Computed values

| Compound | Symmetry | Case | Method | Remark | Result |
|---|---|---|---|---|---|
| Au2 Ga2 In1(0001) | P63/mmc | 6.6 Å film | DFT-PBE | - | avg. NN distance rNN 2.634 Å; z_max − z_min of the slab's atomic positions 4.309 Å; shortest nearest-neighbor distance 2.567 Å |
| C4 Nb1 Si2 Ta1 | P3m1 | Bi_{Si} (site 1 of 2), 1 in 8 | DFT-PBEsol | - | mean density of states in a window of roughly ±0.4 eV centred on EF 0.356 states/eV per atom |
| zinc-blende aluminum monophosphide(110) | F-43m | 9.7 Å film | DFT (LDA) | doubtful: it includes the strain energy of another functional's geometry | surface energy per unit area 1.11 J m-2 |
| Ba2 Hf1 O6 Zr1 | P4/mmm | Vac_{O}× (next to 2 Hf), 30-atom cell, from the pure elements | DFT-PBE | doubtful: it includes the strain energy of another functional's geometry | E_form 6.65 eV |
| Ge2 Hf1 Ti1 | Amm2 | - | DFT-PBEsol | - | unit cell dimension a 7.479 Å; unit-cell parameter b 3.802 Å; unit-cell parameter c 4.774 Å; ρ 9.091 g/cm³; avg. NN distance rNN 2.638 Å; shortest nearest-neighbor distance 2.606 Å |
| Mo1 S2 Se2 W1 | P3m1 | Mo_{Se}× (next to 3 Mo), under -1.5% of biaxial strain in the (0001) plane, 24-atom cell | rVV10 | - | calculated ε(lowest unoccupied) − ε(highest occupied) 0.000 eV |
| AgAu2 | Immm | (010) surface, 6.1 Å film | PET-OMAD-S (machine-learned potential) | - | surface energy per unit area 1.20 J m-2 |
| In5 N2 P3(100) | Imm2 | 7.8 Å film | DFT-PBEsol | - | avg. NN distance rNN 2.275 Å; z_max − z_min of the slab's atomic positions 6.871 Å; shortest nearest-neighbor distance 2.079 Å |
| Ag3 Ni1 | - | thin film exposing the (111) face, about 9 Å thick, with Cd for the outermost Ag | DFT (LDA) | - | work function Φ 4.53 eV |
| germanium (Ge) | - | (001) slab, 10.0 Å film, hydrogen-capped | SCAN | - | E_surf with the bulk solid and H2 molecules as reference states 0.680 J m-2 |
| Fe1 Ni6 Pt1 | Fm-3m | - | DFT (r2SCAN) | - | mean density of states in a window of roughly ±0.4 eV centred on EF 0.811 states/eV per atom; DOS spin polarization near EF -61.94 %; maximum atom-resolved spin moment 3.252 μ_B |
| Al1 In1 O3(010) | Cc | 12.1 Å film | DFT-PBE | doubtful: it includes the strain energy of another functional's geometry | surface energy per unit area 1.18 J m-2 |